Relaxed structures from a DFT study of the aqueous oxidation of the Ge-H bond of GeH(SiH3)2-H (a cluster model of SiGe) by HO2⁻; 3 further explicit waters, one-step oxidation

They can include metastable forms and fragments. Learned potentials proposed many of the starting structures.

The reactants' complex (1 Ge, 15 H, 5 O and 2 Si atoms, charge -1, singlet), relaxed in B3LYP-D4 in a continuum of water:
23
pbc="F F F"
Si -2.364 0.651 0.556
Ge -0.612 2.001 1.463
Si 1.268 2.313 0.02
H -0.129 1.394 2.801
O 0.68 -1.334 -0.644
O 2.067 -1.507 -1.077
O -0.466 -0.191 -2.714
O -0.395 -3.7 -1.094
O 0.845 -1.592 1.971
H -2.808 1.208 -0.747
H -3.526 0.663 1.487
H -1.934 -0.754 0.361
H -1.206 3.391 1.794
H 0.83 2.404 -1.398
H 2.235 1.192 0.145
H 1.977 3.573 0.369
H 2.472 -0.654 -0.841
H -0.294 0.758 -2.639
H -0.026 -0.6 -1.904
H 0.031 -2.806 -0.91
H -0.169 -4.244 -0.326
H 0.754 -0.708 2.353
H 0.769 -1.455 0.975

The products' complex (1 Ge, 15 H, 5 O and 2 Si atoms, charge -1, singlet), relaxed in B3LYP-D4 in a continuum of water:
23
pbc="F F F"
Si 0.972 -1.284 -1.968
Ge -1.005 -0.461 -0.874
Si -1.706 1.64 -1.807
H -1.767 0.613 1.656
O -0.655 -0.222 0.863
O -2.463 1.139 2.172
O 2.995 -0.65 1.488
O 1.268 1.531 1.105
O 0.685 -2.175 1.926
H 0.709 -1.554 -3.408
H 1.451 -2.546 -1.342
H 2.066 -0.281 -1.882
H -2.148 -1.507 -1.033
H -0.642 2.66 -1.6
H -2.949 2.136 -1.157
H -1.959 1.529 -3.27
H -2.183 2.062 2.088
H 2.509 0.188 1.319
H 2.266 -1.29 1.653
H 0.499 0.872 0.997
H 1.337 1.972 0.246
H 0.12 -1.438 1.502
H 0.602 -2.931 1.326
